DFT results

formula & space group & case & functional & remark & substitution energy [eV] \\
\hline
BaPd$_{6}$Ge$_{4}$ & #187 & Zn substituting for Ge (9-fold site), 1 in 12 & MACE-MPA-0 (machine-learned potential) & - & 0.39 \\
TiSn$_{3}$SSe$_{7}$ & #6 & Te substituting for Se (site 3 of 7), 1 in 14 & r²SCAN+D3(BJ)-ATM & doubtful: it includes the strain energy of another functional's geometry & 0.65 \\
Mg$_{3}$Cd$_{4}$S$_{4}$Se$_{3}$ & #1 & P substituting for S (next to 1 Cd and 3 Mg), 1 in 8 & r2SCAN & - & 3.22 \\
Nb3Al2C & P4132 & Ga substituting for Al, 1 in 8 & rev-vdW-DF2 & - & 0.07 \\